[r²SCAN] LaGdCu2O2Se2 in P4mm: EFG Vzz (La) = 5.21 ×10²¹ V/m², ηQ(La) = 0.00, unsigned quadrupole coupling constant (QCC) of La = 26.0 MHz, highest La NQR frequency = 5.56 MHz, EFG Vzz (Gd) = 16.6 ×10²¹ V/m², ηQ(Gd) = 0.00
[r²SCAN] Y2Pt4ZnAl3 in No. 115: EFG Vzz (Y) = 5.26 ×10²¹ V/m², ηQ(Y) = 0.08, EFG Vzz (Zn) = -1.76 ×10²¹ V/m², ηQ(Zn) = 0.00, unsigned quadrupole coupling constant (QCC) of Zn = 5.18 MHz, highest Zn NQR frequency = 1.55 MHz